Task: estimate the HSE result for a (1 0 0)-oriented surface of tetragonal AlCd2AgS4 in I-42m, no. 121 (11.5 Å film).
Answer: calculated band gap 2.25 eV

Q: What does HSE06+D3(BJ) give for monoclinic ScAsS3 in P21/m, no. 11?
A: The calculated band gap is 1.25 eV.